| Formula | System | Functional | Remark | ΔEB(In 1s, initial state) with respect to the pristine-film In average [eV] | Initial-state In 1s core-level binding energy shift relative to the same atom in the defect-free structure [eV] |
|---|---|---|---|---|---|
| amorphous indium zinc oxide with an atomic In:Zn ratio of 2:1 | In atom (bonded to 5 O; 2.88 Å from the defect) at an O vacancy holding two H (charge +2; as one H on metal and a hydroxyl; the missing O was bonded to 2 In and 2 Zn; nearest metals Zn at 2.2 Å, In at 2.2 Å, Zn at 2.3 Å, In at 2.6 Å and In at 2.9 Å) | r²SCAN | not checked against measurements; a learned potential made the glass; includes a lasting rearrangement of the glass; without the cell's charged background, about 0.2 eV higher per unit of positive charge; with the core hole its sign may differ | 0.15 | 0.23 |
| amorphous phase of In-Ga-Zn-O with 3:2:1 cation stoichiometry | In atom (bonded to 5 O; 3.78 Å from the defect) at an O vacancy holding two H (charge +2; as one H on metal and a hydroxyl; the missing O was bonded to 2 In, 1 Ga and 1 Zn; nearest metals Zn at 1.8 Å, Ga at 1.9 Å, In at 2.8 Å, In at 2.8 Å and In at 3.2 Å) | r²SCAN | not checked against measurements; a learned potential made the glass; without the cell's charged background, about 0.2 eV higher per unit of positive charge; with the core hole its sign may differ | 0.00 | -0.01 |
| amorphous indium gallium oxide with an atomic In:Ga ratio of 1:1 | In atom (bonded to 5 O; 3.89 Å from the defect) at interstitial H (charge +1; as a hydroxyl; nearest metals Ga at 2.3 Å, Ga at 2.4 Å, Ga at 2.7 Å, Ga at 2.8 Å and In at 2.9 Å) | r²SCAN | not checked against measurements; a learned potential made the glass; without the cell's charged background, about 0.2 eV higher per unit of positive charge; with the core hole its sign may differ | -0.33 | 0.09 |
| amorphous phase of In-Ga-Zn-O with 3:1:1 cation stoichiometry | In atom (bonded to 6 O; 3.85 Å from the defect) at an O vacancy holding one H (charge -1; as H on metal; the missing O was bonded to 2 In and 2 Zn; nearest metals Zn at 1.8 Å, Zn at 1.9 Å, In at 2.1 Å, In at 2.6 Å and Zn at 3.7 Å) | r²SCAN | not checked against measurements; a learned potential made the glass; it may ionize in a larger cell; metals trap two of the electrons, and in HSE06 such forms are almost never as stable as charge +1; without the cell's charged background, about 0.2 eV higher per unit of positive charge; with the core hole its sign may differ | -0.03 | -0.03 |
| glassy In2O3 | In atom (bonded to 6 O; 3.94 Å from the defect) at interstitial H (charge -1; as a hydroxyl; nearest metals In at 2.5 Å, In at 2.6 Å, In at 2.7 Å, In at 2.9 Å and In at 3.0 Å) | r²SCAN | not checked against measurements; a learned potential made the glass; it may ionize in a larger cell; metals trap two of the electrons, and in HSE06 such forms are almost never as stable as charge +1; without the cell's charged background, about 0.2 eV higher per unit of positive charge; with the core hole its sign may differ | -0.32 | -0.14 |
| amorphous In-Zn oxide (In:Zn = 5:1) | In atom (bonded to 5 O; 3.53 Å from the defect) at interstitial H (charge -1; as H on metal; nearest metals In at 1.8 Å, In at 1.9 Å, Zn at 2.2 Å, Zn at 3.5 Å and In at 3.5 Å) | r²SCAN | not checked against measurements; a learned potential made the glass; usually not the lowest form at this charge; without the cell's charged background, about 0.2 eV higher per unit of positive charge; with the core hole its sign may differ | 0.13 | 0.02 |
| amorphous indium gallium oxide with an atomic In:Ga ratio of 2:1 | In atom (bonded to 5 O; 3.43 Å from the defect) at an O vacancy holding one H (charge -1; as H on metal; the missing O was bonded to 2 In and 1 Ga; nearest metals In at 1.9 Å, In at 2.0 Å, Ga at 2.8 Å, In at 3.4 Å and In at 3.4 Å) | r²SCAN | not checked against measurements; a learned potential made the glass; it may ionize in a larger cell; metals trap two of the electrons, and in HSE06 such forms are almost never as stable as charge +1; includes a lasting rearrangement of the glass; without the cell's charged background, about 0.2 eV higher per unit of positive charge; with the core hole its sign may differ | -0.02 | -0.58 |
| amorphous indium gallium oxide with an atomic In:Ga ratio of 3:1 | In atom (bonded to 5 O; to 6 O without the defect; 2.92 Å from the defect) at two interstitial H from a split H2 (charge 0; as one H on metal and a hydroxyl; the metals nearest to either H are In at 1.9 Å, In at 2.4 Å, Ga at 2.4 Å, In at 2.5 Å and In at 2.9 Å) | r²SCAN | not checked against measurements; a learned potential made the glass; with the core hole its sign may differ | 0.32 | 0.29 |
| amorphous In-Ga-Zn oxide (In:Ga:Zn = 3:1:2) | In atom (bonded to 5 O; 2.84 Å from the defect) at interstitial H (charge -1; as H on metal; nearest metals Zn at 1.7 Å, In at 1.8 Å, In at 2.8 Å, In at 2.8 Å and Ga at 3.4 Å) | r²SCAN | not checked against measurements; a learned potential made the glass; usually not the lowest form at this charge; without the cell's charged background, about 0.2 eV higher per unit of positive charge; with the core hole its sign may differ | -0.31 | -0.03 |
| amorphous phase of In-Ga-Zn-O with 2:1:1 cation stoichiometry | In atom (bonded to 6 O; 3.70 Å from the defect) at interstitial H (charge -1; as H on metal; nearest metals In at 1.8 Å, In at 2.7 Å, Zn at 2.8 Å, Zn at 2.9 Å and Zn at 3.5 Å) | r²SCAN | not checked against measurements; a learned potential made the glass; usually not the lowest form at this charge; without the cell's charged background, about 0.2 eV higher per unit of positive charge; with the core hole its sign may differ | 0.15 | 0.14 |
| amorphous phase of In-Ga-Zn-O with 1:4:1 cation stoichiometry | In atom (bonded to 6 O; 3.95 Å from the defect) at an O vacancy (charge 0; the missing O was bonded to 1 In and 2 Ga; nearest metals Ga at 1.3 Å, In at 1.9 Å, Ga at 2.0 Å, Zn at 3.3 Å and Ga at 3.4 Å) | r²SCAN | not checked against measurements; a learned potential made the glass; with the core hole its sign may differ | -0.12 | -0.01 |
| amorphous phase of In-Ga-Zn-O with 2:3:1 cation stoichiometry | In atom (bonded to 6 O; 3.52 Å from the defect) at interstitial H (charge -1; as H on metal; nearest metals In at 1.8 Å, Zn at 1.9 Å, Ga at 2.3 Å, In at 2.6 Å and In at 3.5 Å) | r²SCAN | not checked against measurements; a learned potential made the glass; usually not the lowest form at this charge; includes a lasting rearrangement of the glass; without the cell's charged background, about 0.2 eV higher per unit of positive charge; with the core hole its sign may differ | -0.28 | -0.07 |